Computed values

Compound; Symmetry; Case; Theory; Result
NbWSe4; P-3m1; same cell size and shape as NbWS4; rev-vdW-DF2; "average nearest-neighbor distance ⟨d_NN⟩ 2.538 Å; mean bond length between the Se site and its 3 nearest neighbours 2.538 Å"
CuAl3; C2/m; same cell size and shape as AgAl3; DFT-PBE; "average nearest-neighbor distance ⟨d_NN⟩ 2.799 Å; mean bond length between the Cu site and its 12 nearest neighbours 2.860 Å"
Pb3ZrNb2O9; Cmmm; (001)-plane biaxial strain: +2.4%, cell clamped out of plane; DFT-r2SCAN; "average nearest-neighbor distance ⟨d_NN⟩ 2.230 Å; minimum distance from Zr to its nearest neighbors 2.046 Å; longest Zr–X distance (X = first-shell neighbor) 2.151 Å"
Zn2HfGeO6; R3; on the lattice of Zn2HfSnO6; DFT-PBEsol; "average nearest-neighbor distance ⟨d_NN⟩ 1.985 Å; mean bond length between the Ge site and its 6 nearest neighbours 1.959 Å"
gallium selenide (GaSe); -; freestanding sheet, uniaxial ε = -0.8% along the shortest lattice translation; DFT-PBEsol; "average nearest-neighbor distance ⟨d_NN⟩ 2.453 Å; vertical distance between the top and bottom atoms 4.821 Å; minimum distance from Se to its nearest neighbors 2.464 Å; longest Se–X distance (X = first-shell neighbor) 2.469 Å; lateral strain ε_lat (in-plane) 0.197 %"
HfSi3O8; Immm; same cell size and shape as GeSi3O8; DFT-PBE; "average nearest-neighbor distance ⟨d_NN⟩ 1.769 Å; mean bond length between the Hf site and its 6 nearest neighbours 1.972 Å"
GeSi2O6; C2; ε = -3% along [100], all other strain components zero; DFT-PBE; "average nearest-neighbor distance ⟨d_NN⟩ 1.655 Å; minimum distance from O to its nearest neighbors 1.637 Å; longest O–X distance (X = first-shell neighbor) 1.768 Å"
ordered Ba0.25Ca0.75; Fm-3m; same cell size and shape as BaSr3; DFT-PBEsol; "average nearest-neighbor distance ⟨d_NN⟩ 4.105 Å; mean bond length between the Ca site and its 8 nearest neighbours 4.105 Å"
ordered Sn0.5Ge0.5S0.5Te0.5; R3m; under +2.25% shear between [1-100] and [0001]; r2SCAN+rVV10; "average nearest-neighbor distance ⟨d_NN⟩ 2.763 Å; minimum distance from Sn to its nearest neighbors 2.718 Å; longest Sn–X distance (X = first-shell neighbor) 2.727 Å"
Ba2NCl; R-3m; same cell size and shape as Pb2NCl; DFT-PBE; "average nearest-neighbor distance ⟨d_NN⟩ 2.764 Å; mean bond length between the Ba site and its 3 nearest neighbours 2.647 Å"
GeBiSbTe4; C2/m; (010)-plane biaxial strain: +1%, cell clamped out of plane; DFT-r2SCAN; "average nearest-neighbor distance ⟨d_NN⟩ 3.007 Å; minimum distance from Ge to its nearest neighbors 2.967 Å; longest Ge–X distance (X = first-shell neighbor) 3.009 Å"
μ-Ta7Co6; -; under +1.5% shear between [0001] and [11-20]; DFT-PBEsol; "average nearest-neighbor distance ⟨d_NN⟩ 2.522 Å; minimum distance from Ta to its nearest neighbors 2.482 Å; longest Ta–X distance (X = first-shell neighbor) 3.133 Å"
Ba3TaTi2O9; P4/mmm; under +1.12% shear between [100] and [001]; DFT-r2SCAN; "average nearest-neighbor distance ⟨d_NN⟩ 2.153 Å; minimum distance from Ba to its nearest neighbors 2.752 Å; longest Ba–X distance (X = first-shell neighbor) 2.980 Å"
HfNbN2; P-6m2; (0001)-plane biaxial strain: +1.5%, cell clamped out of plane; DFT-PBE; "average nearest-neighbor distance ⟨d_NN⟩ 2.254 Å; minimum distance from Hf to its nearest neighbors 2.289 Å; longest Hf–X distance (X = first-shell neighbor) 2.289 Å"
scheelite-type NaO4I; I41/a; +3% biaxial strain in the (001) plane, other dimensions held; DFT-PBE; "average nearest-neighbor distance ⟨d_NN⟩ 1.949 Å; minimum distance from Na to its nearest neighbors 2.675 Å; longest Na–X distance (X = first-shell neighbor) 2.703 Å"
CoNiSi4; P4/nmm; under +5.4% shear between [001] and [100]; DFT-PBEsol; "average nearest-neighbor distance ⟨d_NN⟩ 2.276 Å; minimum distance from Ni to its nearest neighbors 2.281 Å; longest Ni–X distance (X = first-shell neighbor) 2.388 Å"